Calculated properties

Q: What does DFT (r2SCAN) give for H at an interstitial site in low-density amorphous InGaZnO4, ρ = 4.75 g cm⁻³ (sample-averaged) (remark: a learned potential made the glass; the activation energy is too high, to judge by measurements)?
A: The long-range migration barrier from the deepest site (charge +1) is 1.54 eV.

Q: What does DFT (r2SCAN) give for oxygen vacancy in amorphous In–Ga–Zn–O (In:Ga:Zn = 5:1:6) (realization no. 1 of the 162-atom cell) (remark: a learned potential made the glass; not checked against measurements; the highest saddle's energy is only estimated)?
A: The long-range migration barrier from the deepest site (charge +2) is 1.00 eV.

Task: estimate the DD-PBE0 result for oxygen vacancy in amorphous In–Ga–Zn–O (In:Ga:Zn = 4:1:1) (realization no. 4 of the 174-atom cell) (remark: a learned potential made the glass; not checked against measurements; corrected for the glass's own relaxation).
Answer: long-range migration barrier from the deepest site (charge +2) 1.61 eV

Q: What does DD-PBE0 give for hydrogen interstitial defect in amorphous In-Ga-Zn oxide of metal composition In:Ga:Zn = 3:2:1 (realization no. 5 of the 174-atom cell) (remark: a learned potential made the glass; the activation energy is too high, to judge by measurements)?
A: The long-range migration barrier from the deepest site (charge +1) is 1.02 eV.